Calculations on triclinic SrZn(OH)4·H2O (P-1) with r²SCAN yield a me* (17° from a*) of 0.46 mₑ, an effective electron mass at 24° to the c direction of 0.48 mₑ and a me* at 36° from the (010) plane normal of 0.48 mₑ.
With r2SCAN+rVV10, we obtain for tetragonal LaPuO2I2 (P4mm) an electron effective mass in the ab plane of 8.8 mₑ.
Calculations on Co2Nb2O7 (C2/m) with r2SCAN+U yield a me* (13° from a*) of 1.3 mₑ and an effective electron mass at 13° to the c direction of 1.9 mₑ.
With r2SCAN+rVV10, we obtain for tetragonal KNa2SbSe4 (I-42m) an electron effective mass in the ab plane of 0.80 mₑ and a me*[001] of 0.66 mₑ.
Calculations on Ba2Zn2SbAsF2 (P4mm) with r²SCAN yield an electron effective mass in the ab plane of 0.13 mₑ and a me*[001] of 5.2 mₑ.
With r2SCAN+U, we obtain for monoclinic CdNiPuO6 (C2/c) a me* along b of 4.4 mₑ and a me* (2° from a*) of 12 mₑ.
Calculations on rhombohedral Rb2HgZr3O8 (R3m) with r²SCAN yield an electron effective mass in the ab plane of 0.49 mₑ and a me*[001] of 1.0 mₑ.
Calculations on ZnGa2Te4 (P-42m) with r2SCAN+rVV10 yield an electron effective mass in the ab plane of 0.33 mₑ and a me*[001] of 0.23 mₑ.